Computed values

According to GGA-PBEsol, AuNi3Sn4 (space group No. 51) (lattice fixed to that of AuCu3Sn4) has a D(E) averaged from about 0.4 eV below to about 0.4 eV above EF of 0.528 states/eV per atom.

According to SCAN, B2 MnPd (space group No. 221) (+1.5% (001) biaxial strain, out-of-plane dimension fixed) has a D(E) averaged from about 0.4 eV below to about 0.4 eV above EF of 0.479 states/eV per atom.

At the SCAN level, PdCo2B (space group No. 62) (lattice fixed to that of FeCo2B) shows a D(E) averaged from about 0.4 eV below to about 0.4 eV above EF of 0.618 states/eV per atom, a spin polarisation in the vicinity of the Fermi level of -54.06 % and a maximum local spin moment of 1.405 Bohr magnetons.

According to LDA, spinel MnTi2O4 has a D(E) averaged from about 0.4 eV below to about 0.4 eV above EF of 0.579 states/eV per atom, a spin polarisation in the vicinity of the Fermi level of -30.81 % and a maximum local spin moment of 4.144 Bohr magnetons.

At the GGA-PBE level, MoReS4 (space group No. 51) (+1.5% axial strain in the [010] direction) shows a D(E) averaged from about 0.4 eV below to about 0.4 eV above EF of 0.439 states/eV per atom.

According to AM05, HfZrNbN3 (space group No. 164) has a D(E) averaged from about 0.4 eV below to about 0.4 eV above EF of 0.392 states/eV per atom.

At the GGA-PBE level, WMo7N8 (space group P-6m2) shows a D(E) averaged from about 0.4 eV below to about 0.4 eV above EF of 0.409 states/eV per atom.

At the GGA-PBEsol level, HfZrNb2Si8 (space group No. 44) shows a D(E) averaged from about 0.4 eV below to about 0.4 eV above EF of 0.410 states/eV per atom.

At the r²SCAN level, TiVO4 (space group No. 47) (-0.5% (001) biaxial strain) shows a D(E) averaged from about 0.4 eV below to about 0.4 eV above EF of 0.308 states/eV per atom, a spin polarisation in the vicinity of the Fermi level of 99.59 % and a maximum local spin moment of 1.105 Bohr magnetons.

At the r²SCAN level, skutterudite NiSb3 (lattice fixed to that of RhSb3) shows a D(E) averaged from about 0.4 eV below to about 0.4 eV above EF of 0.515 states/eV per atom.

According to GGA-PBE, Pt4Bi7Sb (space group R3) has a D(E) averaged from about 0.4 eV below to about 0.4 eV above EF of 0.388 states/eV per atom.

According to LDA, MnCoPd2 (space group No. 47) has a D(E) averaged from about 0.4 eV below to about 0.4 eV above EF of 1.129 states/eV per atom and a maximum local spin moment of 3.281 Bohr magnetons.